Task: estimate the GGA-PBEsol result for the (0001) face of Mn₃Sn (#194) (d_slab = 6.4 Å).
Answer: work function φ 4.54 eV

Task: estimate the GGA-PBE result for the (11-20) surface of Ga2AuBi3 (P6/mmm) (5.4 Å film).
Answer: work function φ 3.87 eV

Task: estimate the MS2 result for the (001) face of fcc aluminum (d_slab = 10.0 Å).
Answer: work function φ 4.31 eV
Measurements on the (001) surface of Al (Fm-3m) find a work function of 4.41 eV (fcc, (001) face).

Task: estimate the GGA-PBE result for the (100) face of RuPtO₄ (#65) (d_slab = 9.7 Å).
Answer: work function φ 6.24 eV

Q: What does r²SCAN give for the (112̄0) face of RuRh (#166) (d_slab = 5.4 Å)?
A: The work function φ is 4.70 eV.

Task: estimate the GGA-PBEsol result for the (001) surface of Pt2Mo-type MoNi2 (Immm) (7.6 Å film).
Answer: work function φ 5.26 eV

Task: estimate the GGA-PBEsol result for the (112̄0) face of Pd₂AuSn₂ (#156) (d_slab = 4.4 Å).
Answer: work function φ 4.62 eV

Task: estimate the r2SCAN+D3(BJ) result for the (112̄0) face of BaCu₂Ga (#166) (d_slab = 4.3 Å).
Answer: work function φ 2.86 eV

Task: estimate the GGA-PBEsol result for the (010) face of TaWSi₄ (#65) (d_slab = 4.0 Å).
Answer: work function φ 4.47 eV

Q: What does GGA-PBEsol give for the (100) face of PtNiGe₂ (#31) (d_slab = 3.6 Å)?
A: The work function φ is 4.96 eV.

Q: What does GGA-PBEsol give for the (100) surface of Fe3Ni2 (C2/m) (11.6 Å film)?
A: The work function φ is 4.44 eV.

Q: What does GGA-PBEsol give for the (100) surface of GaAl (C2/m) (4.7 Å film)?
A: The work function φ is 4.29 eV.

Task: estimate the GGA-PBEsol result for the (110) face of WAlAs (#107) (d_slab = 11.6 Å).
Answer: work function φ 4.19 eV

Q: What does r²SCAN give for the (110) surface of half-Heusler ZrCoSb (F-43m) (6.5 Å film)?
A: The work function φ is 3.97 eV.

Task: estimate the GGA-PBE result for the (010) surface of Ni2GeSi (P21/m) (5.1 Å film).
Answer: work function φ 4.53 eV

Task: estimate the LDA result for the (001) surface of rock-salt YS (Fm-3m) (21.8 Å film).
Answer: work function φ 2.79 eV

Task: estimate the GGA-PBE result for a (001)-oriented slab of tantalum disilicide (thickness ~8 Å, Ge replacing the outermost Si atoms).
Answer: work function φ 4.10 eV

Q: What does GGA-PBE give for the (010) face of ordered PtGe₀.₅Si₀.₅ (#11) (d_slab = 5.5 Å)?
A: The work function φ is 4.75 eV.

Task: estimate the r2SCAN+SOC result for the (100) face of ThPt₂Si₂ (#129) (d_slab = 6.4 Å).
Answer: work function φ 4.18 eV

Q: What does GGA-PBEsol give for the (0001) face of Ti₃S₄ (#176) (d_slab = 6.7 Å)?
A: The work function φ is 4.73 eV.

Q: What does HSE give for the (010) face of ordered NbAs₁.₅P₀.₅ (#8) (d_slab = 6.7 Å) (remark: doubtful)?
A: The work function φ is 4.71 eV.

Task: estimate the LDA result for a 2D sheet of 1T-PtSSe (3-layer) (remark: doubtful).
Answer: work function φ 5.80 eV

Task: estimate the GGA-PBE result for the (111) surface of NiAg3 (Pm-3m) (9.0 Å film).
Answer: work function φ 4.64 eV

Q: What does GGA-PBEsol give for the (11-20) surface of HfZrCN (R3m) (8.2 Å film)?
A: The work function φ is 2.89 eV.